First-principles data

[r2SCAN] NTa2 (P-31m), Co in solid solution, chemical potentials bounded by the elemental phases or spontaneous vacancy formation, competing compounds not considered (remark: this method missed its lab check; this route is in doubt): equilibrium activation energy Q for diffusion via Ta vacancies in the Ta-rich limit, measured from its lowest-energy site = 5.43 eV, equilibrium E_a for Ta-vacancy-assisted diffusion from the ground-state site, N-rich = 3.89 eV